PBEsol+DMFT run on FePd3 [P63/mmc], neutral B interstitial, 24-atom cell finished: largest lasting magnetic moment of any d shell in the paramagnetic regime = 2.977 Bohr magnetons, maximum short-time (τ = 0) d-shell moment = 3.079 Bohr magnetons
HSE06 run on ZrP2O6F2, neutral vacancy on the O sublattice in a sheet, 33-atom cell finished: calculated maximum bandgap in the neighbourhood of the Fermi energy = 5.049 eV, calculated HOMO-LUMO gap = 5.049 eV